{"compound": "oxygen-doped germanium (Fd-3m) with a substitutional dopant concentration of 6.8×10²⁰ cm⁻³ (1.56 at.%)", "system": "periodic array of neutral dopants, at the undoped r2SCAN lattice, site symmetry mm2, no spin-orbit coupling, conduction band edge taken at L", "method": "r²SCAN", "remark": "not checked against measurements; another form is close in energy, and other methods may prefer it; its carriers are neither clearly free nor bound", "Γ-valley energy relative to the conduction band minimum in the undoped host [eV]": -0.061, "doping-induced shift of the Γ valley relative to the conduction band edge [eV]": 0.001, "position of the conduction band's Δ minimum (k = 0.81 ΓX) with respect to Ec before doping [eV]": 0.346}